Calculations on the point defect $\mathrm{Ag_{Ge}}$ in tetragonal GeO$_{2}$ (lowest-energy configuration for each charge state) with DD-r2SCAN (remark: not checked against measurements) yield a transition level above valence band (0/-1) of 1.90 eV, a pressure coefficient of the transition level's height above the valence band (0/-1) of 11 meV/GPa and a pressure coefficient of the transition level's depth below the conduction band (0/-1) of 41 meV/GPa. Calculations on an excess Ag atom in non-crystalline As$_{2}$Se$_{3}$ (averaged over cells with only the lowest-energy site of each counted) with r2SCAN+rVV10 on r2SCAN geometries (remark: not checked against measurements; a learned potential made the glass; the guest binds to a flaw of the glass in some cells) yield a transition level above valence band (+1/-1) of 0.69 eV. Calculations on the point defect $\mathrm{Mo_{i}}$ in B-Nb$_{2}$O$_{5}$ [C2/c] with G0W0@r2SCAN + r2SCAN relaxation energies (remark: a lower state may be missing; less sure for a partly filled d or f shell; a charge may not be stable; the host's gap is unsure; not converged with the cell's size; not checked against measurements) yield a transition level above valence band (+2/+1) of 3.01 eV. Calculations on the point defect $\mathrm{Ga_{Al}}$ in α-AlF$_{3}$ [R$\bar{3}$c] with G0W0@r2SCAN + r2SCAN relaxation energies (remark: an unsure finite-size correction; the host's gap may be too narrow; not converged with the cell's size; not checked against measurements) yield a transition level above valence band (0/-2) of 11.79 eV.